Simulation summary

At the DFT-LDA level, a bilayer of GaSe-type GaInSe2 (Se-In-Ga-Se from the bottom) on GaSe-type GaInSe2 (Se-Ga-In-Se from the bottom) in AbbA AccA stacking (sites lettered from the bottom, anions in capitals) (remark: not checked against measurements) shows a relative energy with respect to AbbA BaaB stacking of 63.05 meV per unit cell and an interlayer distance between facing atomic planes of 3.680 Å.